formula	system	theory	remark	intensity-weighted mean harmonic frequency [1/cm]	harmonic band position after H → D exchange [1/cm]
(101) surface of α-cristobalite SiO2 with 4.9 Q³ silanols/nm²	band of the rock of CH3 bonded to Si (mixed with the antisymmetric Si-C stretch of CH3 bonded to Si; the 2nd highest in wavenumber of 3 such; 2 modes per cell) at the reacting site before the step O-SiMe3* + MgCp2 → O-Mg(C5H5)* + Si(C5H5)Me3 (earlier: SiMe3(NMe2) binds at O-H and loses NMe2 as HNMe2), in-plane cell area of 1.6 nm²	r2SCAN+rVV10	such values missed their lab check in r2SCAN+rVV10	763	621